DFT results

crystal	space group	method	MLIP-relaxed volume (no DFT relaxation) [Å³/atom]	ΔE$_f$ with both energy and relaxation from an ML potential instead of DFT [eV per atom]	machine-learned force field energy above the hull of competing phases (MLFF-optimised geometry, not optimised by DFT) [meV/atom]
trigonal Y$_6$C$_{17}$	P-3	a learned potential, on a structure that the potential relaxed and DFT didn't	11.66	-0.246	75